{"formula": "Sn₄NiIr", "sg": "P4/mmm, No. 123", "xc": "DFT-LDA", "average DOS within approximately ±0.2 eV of the Fermi level [states/eV per atom]": 0.363}
{"formula": "GaCdZn₂Sr", "sg": "I4mm, No. 107", "xc": "PET-MAD-S 1.6 (machine-learned potential)", "remark": "without LO-TO splitting", "highest Γ-point phonon frequency [cm⁻¹]": 180}
{"formula": "PdLaGe₂Si", "sg": "I4mm, No. 107", "xc": "GGA-PBEsol", "intrinsic resistivity at 300 K [uOhm cm]": 16.0}
{"formula": "AgLi₃Ge₂O₆", "sg": "P2₁, No. 4", "xc": "r²SCAN", "volume [Å^3/atom]": 11.9}
{"formula": "Zr₃S₂Se₄", "sg": "P-3m1, No. 164", "case": "+2% biaxial strain in the (0001) plane", "xc": "r2SCAN+D3(BJ)", "calculated electronic band gap [eV]": 0.84}
{"formula": "PdLa₂Mg₂", "sg": "I4/mmm, No. 139", "case": "+3% biaxial strain in the (001) plane", "xc": "HSEsol", "lowest q = 0 optical phonon frequency ν_opt (minus sign if imaginary) [cm⁻¹]": 51.84}
{"formula": "Ti₂ZrHfAs₂", "sg": "I4mm, No. 107", "case": "at 2.5 GPa", "xc": "HSE", "calculated electronic band gap [eV]": 0.00}
{"formula": "InPt₂Zn", "sg": "Pmm2, No. 25", "xc": "BEEF-vdW", "volume [Å^3/atom]": 16.9}